First-principles data

compound & symmetry & system & experimental value & method & calculated band-gap energy [eV] \\
\hline
Ti$_3$Al intermetallic & No. 59 & (100) slab, film thickness 9.2 Å & bulk Ti3Al (P63/mmc): band gap = 0 eV (metallic, no gap) & TM & 0.0 \\